First-principles data

monoclinic Si2GeN4 [P21/m] by PBE → volume 11 A^3/atom
tetragonal ScTaFe3Pt3 [P-4m2] by PET-OMat-S (machine-learned potential) → volume 15 A^3/atom
BaEuZr2O6 [P4/mmm] by PBE+U → volume 15 A^3/atom
tetragonal AuIn2Sn2 [I4mm] by PET-OMAD-S (machine-learned potential) → volume 24 A^3/atom
rhombohedral In3ScO6 [R3], -0.75% biaxial strain parallel to (0001) by PBEsol → volume 12 A^3/atom
trigonal GeSiC [P3m1] by LDA → volume 15 A^3/atom
Sn3C2Ge [P63mc], -0.75% biaxial strain in the (0001) plane by revTPSS → volume 20 A^3/atom
orthorhombic Au4NiIn2Sn [Pmm2] by PET-OMat-S (machine-learned potential) → volume 20 A^3/atom
orthorhombic CuAl3 [Cmmm] by r²SCAN → volume 15 A^3/atom
rhombohedral BiSbSe3 [R3m] by LDA → volume 27 A^3/atom
WSSe [P-3m1] by optB88-vdW → volume 20 A^3/atom
monoclinic ordered Si0.5Ge2.5Sb4 [Pm] by PET-OMat-S (machine-learned potential) → volume 34 A^3/atom
Sn3C [R3m] by PBE → volume 24 A^3/atom
wurtzite beryllium telluride, +1.5% biaxial strain parallel to (0001) by vdW-DF-cx → volume 23 A^3/atom
monoclinic PdPtNi2Si4 [Pm], +1.5% [010] uniaxial strain by PBEsol → volume 13 A^3/atom
monoclinic ordered Hf0.5Ti0.5Si [P21/m], -1% [010] uniaxial strain by LDA → volume 15 A^3/atom